Simulation summary

Q: What does LDA give for a two-dimensional structure of rhombohedral GeBiGaTe₄ (space group R3m, No. 160) (layer count 2) (remark: doubtful)?
A: The WF is 4.86 eV.

Task: estimate the PBEsol result for a (101̄1) slab of rhombohedral V₄W (space group R3̄m, No. 166) (10.6 Å thick).
Answer: WF 3.82 eV

Task: estimate the r²SCAN+D3(BJ)-ATM result for a (112̄0) slab of hexagonal ZrCuSn (space group P6₃mc, No. 186) (6.6 Å thick).
Answer: WF 4.25 eV

Task: estimate the PBEsol result for the (010) surface of HfPtSi2 (space group Pmn21) (11.4 Å film).
Answer: WF 3.94 eV

Q: What does optB88-vdW give for a (0 1 0) slab of orthorhombic Pd₆Ag₅Bi (space group Cmmm, No. 65) (12.5 Å thick)?
A: The WF is 4.92 eV.

Q: What does HSE06 give for a (0 0 1) slab of tetragonal CoNi₂Al₂ (space group I4/mmm, No. 139) (7.2 Å thick)?
A: The WF is 4.77 eV.

Task: estimate the PBEsol result for the (100) surface of ZrCo2As2 (space group P4/nmm) (4.0 Å film).
Answer: WF 4.43 eV

Task: estimate the PBEsol result for a (0 0 1) slab of monoclinic VNbO₄ (space group C2/m, No. 12) (18.7 Å thick).
Answer: WF 3.79 eV

Q: What does r²SCAN give for a (112̄0) slab of rhombohedral Be₆NiZn (space group R3̄m, No. 166) (9.2 Å thick)?
A: The WF is 5.07 eV.

Task: estimate the r²SCAN result for a (1 1 0) slab of orthorhombic SrCuMnSe₃ (space group Cmcm, No. 63) (7.5 Å thick).
Answer: WF 4.50 eV

Q: What does r²SCAN give for the (001) surface of ScMnGe (space group P4/nmm) (13.4 Å film) (remark: doubtful)?
A: The WF is 2.94 eV.

Q: What does PBEsol give for the (110) surface of TaCoCuAl (space group F-43m) (6.3 Å film)?
A: The WF is 4.62 eV.